Li4MgGeO4 (C2/m) / PBEsol / ⟨d_NN⟩ (Mg site, 2-fold coordination) 1.991 Å
Mg2Ba4P3Cl3 (C2/m, monoclinic) / PBEsol / ⟨d_NN⟩ (Mg site, 2-fold coordination) 2.392 Å